First-principles data

TaW (Pm-3m)
functional: PET-OMat-S (machine-learned potential)
volume: 17.1 Å³/atom